Computed values

Experimentally, CuSCN (phase not stated) has a density of 2.85 g/cm³ (described as amorphous powder). We ran r2SCAN+rVV10 on 3R beta-CuSCN (R3m) and found that its crystal density is 3.04 g cm⁻³, its decomposition energy ΔEd (compound minus competing phases) is 302 meV atom⁻¹ and its energy of cohesion is 4.78 eV per atom.
We ran perturbation theory (r2SCAN) on zinc-blende ZnS (temperature: 600, bands: hse06, carriers: electrons, doping: 19) and found that its clamped-ion permittivity ε∞ used for AMSET transport calculations is 5.4.